* wz-AlN with a cation-site In concentration of 8.33%, (0001) film at +3% biaxial strain, one quasi-random Al44In4N48 cell, single domain: r2SCAN+rVV10 (remark: this method missed its lab check) piezoelectric constant d33,f of a clamped film (along its normal) 7.10 pm/V
* wurtzite AlN with 8.33% Ca and 8.33% Si on the cation sublattice, (0001) film at 0% biaxial strain, one quasi-random Al40Ca4Si4N48 cell, single domain: DFT-r2SCAN (remark: the same calculation in r2SCAN+rVV10 missed its lab check) piezoelectric constant d33,f of a clamped film (along its normal) 4.41 pm/V
* polar orthorhombic HfO2 with Si substituting for 9.38% of the cations, stress-free, one quasi-random Hf29Si3O64 cell, single domain, axis 1 the long one and 3 along the polarization as counted from fluorite: DFT (LDA) (remark: not checked against measurements) piezoelectric constant d33,f of a clamped film (along c) -8.65 pm/V
* wz-AlN with a cation-site Sc concentration of 41.7%, (0001) film at +3% biaxial strain, one quasi-random Al28Sc20N48 cell, single domain: DFT-PBEsol (remark: not checked against measurements; functionals disagree widely) piezoelectric constant d33,f of a clamped film (along its normal) 154.36 pm/V
* Ca-doped polar orthorhombic ZrO2 (Pca2₁) with Ca on 9.38% of cation sites and charge-compensating vacancies on 4.69% of O sites, stress-free, one quasi-random Zr29Ca3O61 cell, single domain, axis 1 the long one and 3 along the polarization as counted from fluorite: DFT (LDA) (remark: not checked against measurements; the polar phase is strongly distorted; functionals disagree widely) piezoelectric constant d33,f of a clamped film (along c) -2.71 pm/V
* polar orthorhombic HfO2 with Si substituting for 6.25% of the cations, (001) film at -2% biaxial strain, one quasi-random Hf30Si2O64 cell, single domain, axis 1 the long one and 3 along the polarization as counted from fluorite: DFT-r2SCAN (remark: not checked against measurements) piezoelectric constant d33,f of a clamped film (along its normal) -2.31 pm/V
* wurtzite AlN with 16.7% Zn and 16.7% Hf on the cation sublattice, (0001) film at 0% biaxial strain, one quasi-random Al32Zn8Hf8N48 cell, single domain: DFT-r2SCAN (remark: the same calculation in r2SCAN+rVV10 missed its lab check) piezoelectric constant d33,f of a clamped film (along its normal) 7.65 pm/V
* Al-doped polar orthorhombic HfO2 (Pca2₁) with Al on 6.25% of cation sites and charge-compensating vacancies on 1.56% of O sites, (111) film at -1% biaxial strain, one quasi-random Hf30Al2O63 cell, single domain, axis 1 the long one and 3 along the polarization as counted from fluorite: r2SCAN+rVV10 (remark: not checked against measurements) piezoelectric constant d33,f of a clamped film (along its normal) -5.22 pm/V
* wz-AlN with a cation-site Sc concentration of 41.7%, stress-free, one quasi-random Al28Sc20N48 cell, single domain: DFT-r2SCAN (remark: functionals disagree widely) piezoelectric constant d33,f of a clamped film (along c) 15.28 pm/V
* cation-codoped polar orthorhombic ZrO2 containing La (6.25% of cation sites) and Nb (6.25% of cation sites), (001) film at -2% biaxial strain, one quasi-random Zr28La2Nb2O64 cell, single domain, axis 1 the long one and 3 along the polarization as counted from fluorite: DFT-r2SCAN (remark: not checked against measurements) piezoelectric constant d33,f of a clamped film (along its normal) -2.80 pm/V
* polar orthorhombic (Pca21) HfO2 with Ce on 6.25% of the cation sites, (111) film at -1% biaxial strain, one quasi-random Hf30Ce2O64 cell, single domain, axis 1 the long one and 3 along the polarization as counted from fluorite: DFT-PBEsol (remark: not checked against measurements) piezoelectric constant d33,f of a clamped film (along its normal) -2.62 pm/V
* Mg-doped polar orthorhombic ZrO2 (Pca2₁) with Mg on 3.12% of cation sites and charge-compensating vacancies on 1.56% of O sites, (001) film at +3% biaxial strain, one quasi-random Zr31MgO63 cell, single domain, axis 1 the long one and 3 along the polarization as counted from fluorite: DFT (LDA) (remark: not checked against measurements) piezoelectric constant d33,f of a clamped film (along its normal) -7.62 pm/V
* polar orthorhombic (Pca21) Hf0.5Zr0.5O2 with Ca on 3.12% of the cation sites and compensating vacancies on 1.56% of the O sites, (111) film at 0% biaxial strain, one quasi-random Zr16Hf15CaO63 cell, single domain, axis 1 the long one and 3 along the polarization as counted from fluorite: DFT (LDA) (remark: not checked against measurements) piezoelectric constant d33,f of a clamped film (along its normal) -1.63 pm/V
* Ti-substituted wurtzite Al0.75Sc0.25N (cation-site fraction 12.5%) with compensating cation vacancies (cation-site fraction 4.17%), stress-free, one quasi-random Al28Sc12Ti6N48 cell, single domain: DFT-HSE06 (remark: the same calculation in r2SCAN+rVV10 missed its lab check; functionals disagree widely) piezoelectric constant d33,f of a clamped film (along c) 25.91 pm/V
* wz-GaN with a cation-site Lu concentration of 16.7%, (0001) film at -2% biaxial strain, one quasi-random Ga40Lu8N48 cell, single domain: DFT-PBEsol (remark: the same calculation in r2SCAN+rVV10 missed its lab check) piezoelectric constant d33,f of a clamped film (along its normal) 2.35 pm/V
* wz-AlN with a cation-site Sc concentration of 25%, (0001) film at +3% biaxial strain, one quasi-random Al36Sc12N48 cell, single domain: r2SCAN+rVV10 (remark: not checked against measurements) piezoelectric constant d33,f of a clamped film (along its normal) 18.36 pm/V
* oxygen-deficient ferroelectric o-phase ZrO2 (Pca2_1), uncompensated, O-site vacancy fraction 3.12%, (001) film at -2% biaxial strain, Zr32O62 cell, single domain, axis 1 the long one and 3 along the polarization as counted from fluorite: DFT (LDA) (remark: not checked against measurements) piezoelectric constant d33,f of a clamped film (along its normal) -4.49 pm/V
* wz-GaN with a cation-site Sc concentration of 16.7%, (0001) film at +3% biaxial strain, one quasi-random Ga40Sc8N48 cell, single domain: DFT (LDA) (remark: the same calculation in r2SCAN+rVV10 missed its lab check) piezoelectric constant d33,f of a clamped film (along its normal) 8.04 pm/V
* polar orthorhombic (Pca21) ZrO2 with Sn on 25% of the cation sites, stress-free, one quasi-random Zr24Sn8O64 cell, single domain, axis 1 the long one and 3 along the polarization as counted from fluorite: DFT (LDA) (remark: not checked against measurements) piezoelectric constant d33,f of a clamped film (along c) -8.07 pm/V
* Gd-doped polar orthorhombic ZrO2 (Pca2₁) with Gd on 6.25% of cation sites and charge-compensating vacancies on 1.56% of O sites, (111) film at +2% biaxial strain, one quasi-random Zr30Gd2O63 cell, single domain, axis 1 the long one and 3 along the polarization as counted from fluorite: DFT-r2SCAN (remark: not checked against measurements; functionals disagree widely) piezoelectric constant d33,f of a clamped film (along its normal) 2.60 pm/V
* polar orthorhombic Hf0.5Zr0.5O2 (space group Pca2₁), (011) film at 0% biaxial strain, one quasi-random Hf16Zr16O64 cell, single domain, axis 1 the long one and 3 along the polarization as counted from fluorite: r2SCAN+rVV10 (remark: not checked against measurements) piezoelectric constant d33,f of a clamped film (along its normal) -1.90 pm/V
* Sc-doped polar orthorhombic Hf0.5Zr0.5O2 (Pca2₁) with Sc on 18.8% of cation sites and charge-compensating vacancies on 4.69% of O sites, stress-free, one quasi-random Hf13Zr13Sc6O61 cell, single domain, axis 1 the long one and 3 along the polarization as counted from fluorite: DFT-r2SCAN (remark: not checked against measurements; the polar phase is strongly distorted; a more distorted form of the stress-free polar phase is lower; functionals disagree widely) piezoelectric constant d33,f of a clamped film (along c) 1.92 pm/V
* wurtzite GaN with B on 8.33% of the cation sites, (0001) film at -1% biaxial strain, one quasi-random Ga44B4N48 cell, single domain: r2SCAN+rVV10 (remark: this method missed its lab check) piezoelectric constant d33,f of a clamped film (along its normal) 0.98 pm/V
* wz-GaN with a cation-site B concentration of 16.7%, (0001) film at +2% biaxial strain, one quasi-random Ga40B8N48 cell, single domain: DFT-r2SCAN (remark: the same calculation in r2SCAN+rVV10 missed its lab check) piezoelectric constant d33,f of a clamped film (along its normal) 2.19 pm/V
* polar orthorhombic ZrO2 (space group Pca2₁), (011) film at -2% biaxial strain, single domain, axis 1 the long one and 3 along the polarization as counted from fluorite: r2SCAN+rVV10 (remark: not checked against measurements) piezoelectric constant d33,f of a clamped film (along its normal) -1.43 pm/V
* La-doped polar orthorhombic HfO2 (Pca2₁) with La on 6.25% of cation sites and charge-compensating vacancies on 1.56% of O sites, (001) film at -1% biaxial strain, one quasi-random Hf30La2O63 cell, single domain, axis 1 the long one and 3 along the polarization as counted from fluorite: DFT-PBEsol (remark: not checked against measurements) piezoelectric constant d33,f of a clamped film (along its normal) -3.08 pm/V
* polar orthorhombic (Pca21) ZrO2 with Lu on 6.25% of the cation sites and compensating vacancies on 1.56% of the O sites, (111) film at 0% biaxial strain, one quasi-random Zr30Lu2O63 cell, single domain, axis 1 the long one and 3 along the polarization as counted from fluorite: DFT (LDA) (remark: not checked against measurements) piezoelectric constant d33,f of a clamped film (along its normal) -1.13 pm/V
* polar orthorhombic ZrO2 whose cation sites are 6.25% Ga and 6.25% Sc, with 3.12% of the O sites vacant to compensate, stress-free, one quasi-random Zr28Ga2Sc2O62 cell, single domain, axis 1 the long one and 3 along the polarization as counted from fluorite: r2SCAN+rVV10 (remark: not checked against measurements; the polar phase is strongly distorted; functionals disagree widely) piezoelectric constant d33,f of a clamped film (along c) -6.11 pm/V
* wz-Al0.67Sc0.33N with a cation-site Y concentration of 16.7%, (0001) film at -1% biaxial strain, one quasi-random Al24Sc16Y8N48 cell, single domain: DFT (LDA) (remark: the same calculation in r2SCAN+rVV10 missed its lab check) piezoelectric constant d33,f of a clamped film (along its normal) 18.29 pm/V
* wurtzite AlN with 25% Mg and 12.5% Ta on the cation sublattice, (0001) film at -3% biaxial strain, one quasi-random Al30Mg12Ta6N48 cell, single domain: DFT-PBEsol (remark: the same calculation in r2SCAN+rVV10 missed its lab check) piezoelectric constant d33,f of a clamped film (along its normal) 4.54 pm/V
* wz-GaN with a cation-site Sc concentration of 41.7%, (0001) film at 0% biaxial strain, one quasi-random Ga28Sc20N48 cell, single domain: DFT-PBEsol (remark: the same calculation in r2SCAN+rVV10 missed its lab check) piezoelectric constant d33,f of a clamped film (along its normal) 10.27 pm/V
* wz-AlN with a cation-site In concentration of 16.7%, (0001) film at -2% biaxial strain, one quasi-random Al40In8N48 cell, single domain: DFT-r2SCAN (remark: the same calculation in r2SCAN+rVV10 missed its lab check) piezoelectric constant d33,f of a clamped film (along its normal) 2.47 pm/V